Simulation summary

Task: estimate the r²SCAN+rVV10 result for orthorhombic calcium platinum nitride (Ca3PtN4) in Immm, No. 71.
Answer: heat of formation -0.6 eV atom⁻¹

Q: What does GGA-PBEsol give for monoclinic vanadium phosphide (VP4) in C2/c, No. 15?
A: The magnetic moment is 0.0 μB per atom.